Computed values

DFT-HSE06 predicts that Ni2Cu4Al9 (P-3m1) (at 10 GPa) has a density of states within about 0.4 eV of the Fermi energy of 0.168 states/eV per atom.